First-principles data

PBE predicts that ordered Nb₀.₅Ta₀.₅ (No. 65) (remark: doubtful) has a density ρ of 12.49 g/cc.
PET-OMat-S+D3(BJ) (machine-learned potential) predicts that ordered In₀.₇₅Ga₀.₂₅Se (No. 156) (-3% biaxial strain in the (0001) plane, other dimensions held) has a strain energy per atom of 15.60 meV per atom and an avg. in-plane stress (+ = tension) of -3.180 GPa.
LDA (VWN) gives fcc La (Fm-3m) an electronic DOS in a window of about ±0.2 eV centered on the Fermi energy of 1.843 states/eV per atom and a mean magnitude of the group velocity on the Fermi surface of 4.559 10⁵ m/s.
HSE06@PBE predicts that NaLaSn2O6 (Fm-3m) (at 2.5 GPa) has a computed electronic band gap of 3.67 eV.
PBE+D3(BJ) gives NbWMo2S8 (P-6m2) (at 1.5 GPa) a cell length a of 3.172 Å, a lattice constant c of 23.59 Å, a density ρ of 5.856 g/cc, an average nearest-neighbour interatomic distance of 2.412 Å, a minimum distance from W to its nearest neighbors of 2.409 Å and a longest W–X distance (X = first-shell neighbor) of 2.409 Å.
PET-MAD-S 1.6+D3(BJ) (machine-learned potential) predicts that GaAl3N4 (Pm) (+2.4% shear strain between [100] and [010]) has a strain energy per atom of 2.112 meV per atom and a shear component of the stress tensor of 2.661 GPa.
PBE+U predicts that Sr₃FeNiO₆ (No. 167) has a total magnetic moment per atom of 0.36 μ_B/atom.
PBE predicts that VZrCN (P3m1) (on the lattice of VNbCN) has an electronic DOS in a window of about ±0.2 eV centered on the Fermi energy of 0.755 states/eV per atom and a mean magnitude of the group velocity on the Fermi surface of 2.483 10⁵ m/s.
PET-MAD-S 1.6 (machine-learned potential) predicts that ordered Sn₀.₁₂₅Si₀.₈₇₅ (No. 6) (-0.5% biaxial strain in the (001) plane) has a cell volume per atom of 21.6 Å³ per atom.
PET-OMat-S (machine-learned potential) gives CoCu (No. 194) a Hill-averaged shear modulus G_H of 67.98 GPa, a Hill Young's modulus E_H of 180.0 GPa, an elastic stiffness c11 of 288.4 GPa, an elastic stiffness c12 of 155.7 GPa, an elastic stiffness c13 of 90.09 GPa and an elastic stiffness c33 of 290.5 GPa.
PBE predicts that LiAgNb₂O₆ (No. 146) (+1.2% biaxial strain in the (0001) plane) (remark: doubtful) has a reciprocal of the direction-averaged inverse hole effective mass of 2.603 m0.
PBEsol gives Mn₂CoNi (No. 10) (+2.4% biaxial strain in the (001) plane) an electronic DOS in a window of about ±0.2 eV centered on the Fermi energy of 1.763 states/eV per atom, a mean magnitude of the group velocity on the Fermi surface of 2.391 10⁵ m/s, a strain energy per atom of 22.43 meV per atom and an avg. in-plane stress (+ = tension) of 13.81 GPa.
r2SCAN predicts that Zn6GaAl3O12 (Cm) (+2% biaxial strain in the (001) plane) has an average electron effective mass of 0.28 m0.
vdW-DF-cx gives CaAl₂ (No. 191) (started as P-3m1) a heat of formation of -0.32 eV/atom. Measurements on CaAl2 (Fd-3m) find a formation enthalpy of -100 kJ/mol.
PBE+U gives Ca₃RuMnO₇ (No. 107) a cell length a of 3.822 Å and a lattice constant c of 19.88 Å.
optB88-vdW gives TaMo₃As₄ (No. 187) (+2% uniaxial strain along [0001]) an electronic DOS in a window of about ±0.2 eV centered on the Fermi energy of 0.414 states/eV per atom, a strain energy per atom of 5.023 meV per atom and an applied uniaxial stress (σ > 0 for tension) of 4.788 GPa.